DFT results

Sr4Ir2NiPtGa8 (space group Cm, monoclinic); LDA (remark: doubtful: it includes the strain energy of another functional's geometry); mixing enthalpy with respect to Amm2 Sr2IrPtGa4 and Amm2 Sr2IrNiGa4 0.890 meV atom⁻¹